DFT results

Cu2Se3 (R-3m)
functional: rVV10
formation energy per atom: -0.01 eV/atom

C5H3BrOS (P2_1/c)
functional: rVV10
formation energy per atom: -0.18 eV/atom

Y2TaP3O (Immm)
functional: DFT (PBEsol)
formation energy per atom: -1.41 eV/atom

MgCoAl4O8 (F-43m)
functional: DFT (PBEsol)
formation energy per atom: -2.72 eV/atom

MnFePdNi5 (Amm2)
functional: r²SCAN+rVV10
formation energy per atom: -0.17 eV/atom

TiCoFe4 (F-43m)
functional: DFT (PBEsol)
formation energy per atom: -0.10 eV/atom

LiCd2AlSe4 (I-4)
functional: r2SCAN meta-GGA
formation energy per atom: -1.01 eV/atom

Co3Sn2 (P4/mmm)
functional: DFT (PBEsol)
formation energy per atom: 0.11 eV/atom
measured: Co3Sn2 (NiAs type, P63/mmc): formation enthalpy -56.4 kJ/mol (298 K)

CrPt2In (P4/mmm)
functional: HSE06 hybrid DFT
formation energy per atom: -0.58 eV/atom

La5Ag2Sn (I4/mcm)
functional: HSE06 hybrid DFT
remark: doubtful: it includes the strain energy of another functional's geometry
formation energy per atom: -0.40 eV/atom

Sn3Sc2Se6 (P-31m)
functional: MACE-MPA-0 (machine-learned potential)
formation energy per atom: -0.96 eV/atom

PbHg2Zn3Se6 (Pmm2)
functional: PET-MAD-S 1.6 (machine-learned potential)
formation energy per atom: -0.56 eV/atom

Ag3SiTe4 (Pmn21)
functional: mBEEF
remark: doubtful: it includes the strain energy of another functional's geometry
formation energy per atom: -0.14 eV/atom

SrO6Br2 (C2/c)
functional: TPSS
remark: doubtful: it includes the strain energy of another functional's geometry
formation energy per atom: -0.65 eV/atom

Rb2PbBr4 (C2/m)
functional: vdW-DF3-opt2
remark: doubtful: it includes the strain energy of another functional's geometry
formation energy per atom: -1.64 eV/atom

tantalum diphosphide (P6/mmm)
functional: vdW-DF-C09
formation energy per atom: 0.17 eV/atom

orthorhombic copper germanium selenide
functional: r2SCAN meta-GGA
formation energy per atom: -0.30 eV/atom
measured: formation enthalpy -173.9 kJ/mol (298 K, EMF)

CrMn2Al5 (I4/mmm)
functional: SevenNet-l3i5 (machine-learned potential)
formation energy per atom: -0.21 eV/atom

Ca2Ag3Ga (R-3m)
functional: r²SCAN+rVV10
formation energy per atom: -0.31 eV/atom

GaSiGe2C3N (Pm)
functional: DFT-LDA
remark: doubtful: it includes the strain energy of another functional's geometry
formation energy per atom: -0.04 eV/atom

Mo4S3SeTe4 (P3m1)
functional: rev-vdW-DF2
formation energy per atom: -0.54 eV/atom

Mn7Ni (Im-3m)
functional: DFT (PBEsol)
formation energy per atom: 0.13 eV/atom

Nb6Re (R-3)
functional: PET-OMAD-S (machine-learned potential)
formation energy per atom: -0.07 eV/atom

Rh2Pt7 (Fmmm)
functional: PET-OMat-S (machine-learned potential)
formation energy per atom: -0.01 eV/atom

Sr4MgTe5 (I4/mmm)
functional: r2SCAN meta-GGA
formation energy per atom: -1.77 eV/atom

Na2CuSbS4 (I-42m)
functional: r2SCAN meta-GGA
formation energy per atom: -0.67 eV/atom

ordered Rb1.5KLi0.5Sb (R-3m)
functional: r²SCAN+SOC
formation energy per atom: -0.57 eV/atom

Y6In2O (Fm-3m)
functional: r2SCAN meta-GGA
formation energy per atom: -1.02 eV/atom

Ca3CdS4 (Pmmm)
functional: DFT (PBEsol)
formation energy per atom: -1.78 eV/atom

CrPt4Au3 (I4/mmm)
functional: DFT (PBEsol)
formation energy per atom: -0.02 eV/atom

dicobalt nitride (Pnnm)
functional: DFT (PBEsol)
formation energy per atom: -0.06 eV/atom

YAgCuSn (F-43m)
functional: optPBE-vdW
formation energy per atom: -0.35 eV/atom